Calculated properties

Crystal, Space group, System, Theory, Remark, Result
4H-SiC, P63mc, "vanadium (V, which isn't a vacancy) on Si's site, 4H polytype, charge 0, spin 1/2, on the quasi-cubic site of Si, about Cs symmetry, nucleus: Si with 4 C at 1.87 to 1.90 Å, 3.07 Å from the atom with the most spin, mean of 2 alike", hybrid DFT (HSE06), -, net spin on the atom (in its Voronoi cell) 0.007 electrons; net s spin on the atom (in its PAW sphere) 0.003 electrons; net p spin on the atom (in its PAW sphere) 0.004 electrons
the gas-phase abstraction TaH3Cp2 + O → TaH2Cp2 + OH, -, -, r2SCAN-D4 on a saddle from the learned potential OrbMol-v2, not checked against measurements; DFT didn't confirm this saddle; strong spin-orbit coupling is left out, transition-state electronic energy relative to the separated reactants (triplet path) -105.0 kJ/mol
step MoCl4* + Al* → MoCl3* + AlCl* on Mo(110) with a preadsorbed Al coverage of 14.3 nm⁻², -, 1.12 nm² cell, harmonic transition-state theory on RPBE//rev-vdW-DF2, "it may split as it lands; the barrier may be too low, as DFT didn't follow the whole path; may be too fast, as any rise to the separated fragments isn't counted", "log10 of the forward rate constant in s⁻¹ (200 °C, per site at unit coverages) 7.8; log10 of the forward rate constant in s⁻¹ (300 °C, per site at unit coverages) 8.8; log10 of the forward rate constant in s⁻¹ (400 °C, per site at unit coverages) 9.4"
"amorphous mixed oxide of indium, gallium and zinc in the atomic proportions 1:3:6", -, "O atom (bonded to 2 Ga and 2 Zn; 3.46 Å from the defect) at interstitial H (charge +1; as a hydroxyl; nearest metals Ga at 2.4 Å, Zn at 2.6 Å, Zn at 2.6 Å, Ga at 2.8 Å and Zn at 3.1 Å)", DFT (r2SCAN), "not checked against measurements; a learned potential made the glass; without the cell's charged background, about 0.2 eV higher per unit of positive charge; with the core hole its sign may differ", initial-state O 1s binding-energy shift (relative to its element's mean in the defect-free film) 0.46 eV; initial-state O 1s binding-energy shift (relative to the same atom without the defect) -0.03 eV
amorphous ternary oxide containing indium and gallium in a mole ratio of 1 to 2, -, "O atom (bonded to 1 In and 2 Ga at 1.86 to 2.18 Å), defect-free, quenched sample 7", r2SCAN with semicore states, such values missed their lab check; a learned potential made the glass, quadrupole coupling C_Q of ¹⁷O 5.22 MHz
"Si3N4(0001) (β phase, clean surface)", -, "gain peak (mostly the antisymmetric deformation of CH3 bonded to Si) in the infrared difference spectrum (after less before, reacting groups only, field normal to the surface, 20 cm-1 line width) of the step SiMe3(NMe2) → SiMe3* + NMe2*, 1.5 nm² cell", r2SCAN+rVV10, such values missed their lab check in r2SCAN+rVV10; the product may have lower forms, harmonic wavenumber 1423 cm-1
reaction Ir(MeCp)(chd)* → Ir(cyclo[CH2CHCHCHCHCH])(MeCp)* + H* on Ir(211) precovered with 7.7 NH per nm², -, "1.82 nm² cell, chd: 1,3-cyclohexadiene", rev-vdW-DF2, "the barrier may be far too high, as the path may not begin at the reactant's lowest pose; the barrier may be too low, as DFT didn't follow the whole path; DFT didn't follow the whole path", C-H distance in the transition state (breaking bond) 1.68 Å; magnitude of the transition state's imaginary frequency (rigid slab) 546 cm-1; net Bader charge on the adsorbate in the transition state -0.16 e; zero-point correction to the forward barrier -0.20 eV
"amorphous mixed oxide of indium, gallium and zinc in the atomic proportions 3:1:1", -, "O atom (bonded to 2 Ga and 1 Zn; 2.88 Å from the defect) at an O vacancy holding one H (charge -1; as H on metal; the missing O was bonded to 2 In and 2 Zn; nearest metals Zn at 1.7 Å, Zn at 1.9 Å, In at 2.4 Å, Zn at 2.5 Å and Ga at 3.2 Å)", HSE06 on r2SCAN geometries, "such values missed their lab check; a learned potential made the glass; it may ionize in a larger cell; metals trap two of the electrons, and in HSE06 such forms are almost never as stable as charge +1; includes a lasting rearrangement of the glass", quadrupole coupling C_Q of ¹⁷O 4.56 MHz
In on Si's site near the interface of amorphous SiO2 on amorphous InGaZnO4 (model 2), -, "5.7 Å into the amorphous SiO2 from interface 1, at a site bonded to 4 O", TASK, one site in one model; one charge is only metastable; the same calculation in HSE06 missed its lab check, transition level above valence band of amorphous InGaZnO4 (0/-1) -0.34 eV
uncovered W(100) surface, -, 0.80 nm² cell, RPBE//r2SCAN+rVV10, r2SCAN+rVV10's magnetism here may be an artefact, work function 4.17 eV
β-Ga2O3, C2/m, "vacancy of O next to a vacancy of O, charge +1, spin 1/2, on the O site with 3 Ga at a mean 1.91 Å and the O site with 3 Ga at a mean 1.87 Å, about C1 symmetry, nucleus: Ga with 4 O at 1.83 to 1.91 Å, 5.79 Å from the atom with the most spin", r2SCAN on HSE06 geometries, this charge is never the stable one, quadrupole coupling eQVzz/h of ⁶⁹Ga 22.1 MHz; net spin on the atom (in its Voronoi cell) 0.005 electrons
tantalum diboride, P6/mmm, substitutional Pd on the B site, DFT (r2SCAN), not checked against measurements; the ideal crystal is unstable in this method, solution energy (against bulk Pd and bulk B) 1.93 eV
amorphous SiO2 with 4.1 nm⁻² Si-CH3, -, "one impact of a neutral 25 eV Xe atom, incident along the normal, aimed at a point 0.1 Å from the highest Si atom, on a line that passes 1.28 Å from H 1.7 Å above the top and 1.40 Å from C 0.8 Å above the top, slab at 0 K, at the moment of the greatest force on the projectile", r2SCAN molecular dynamics, "one trajectory, not a mean; a learned potential made the glass", "force on the projectile 20.2 eV/Å; distance from the projectile to the nearest Si atom 2.02 Å; depth of the projectile (below the host's highest atom, negative above it) -1.29 Å"
alpha-quartz germanium dioxide, P3121, "Mg interstitial defect, in the lowest form on its migration path", hybrid DFT (HSE06), a rival form or path lies close; not checked against measurements, "lowest principal value of the elastic dipole (positive if it expands the crystal) (charge +2, Fermi level at the valence band top) -3.0 eV; middle principal value of the elastic dipole (positive if it expands the crystal) (charge +2, Fermi level at the valence band top) 0.9 eV; highest principal value of the elastic dipole (positive if it expands the crystal) (charge +2, Fermi level at the valence band top) 1.9 eV"
a Ga vacancy with added 2 H near the interface of Al2SiO5 on GaN(0001), -, "3.5 Å into the GaN from interface 1, the Ga face, (0001), of GaN against Al2SiO5", hybrid DFT (HSE06), one site in one model; the defect moves or rebonds away from this site; includes a wider rearrangement of the stack; not checked against measurements, passivation reaction energy (negative if exothermic) exchanging atoms with H2 molecules (Fermi level at mid-gap of GaN) -4.04 eV
first-order saddle point on the gas-phase protolysis pathway from VCl4 + N2H4 to V(NH2NH)Cl3 + HCl, -, doublet path, ωB97X-D3(BJ), -, H-Cl distance (forming bond) 1.72 Å; H-Cl Mayer bond order (forming bond) 0.43